Calculations on a W-for-Si substitution in β-SiC (3C polytype, charge +1, spin 1/2, about D2d symmetry, nucleus: Si with 4 C at 1.87 to 1.90 Å, 3.13 Å from the atom with the most spin, mean of 8 alike) with HSE06 (remark: the isotropic part lacks core polarization) yield a Fermi-contact hyperfine coupling a for silicon-29 of -44.9 MHz and a ²⁹Si anisotropic hyperfine parameter b (with A∥ = a + 2b) of -2.97 MHz.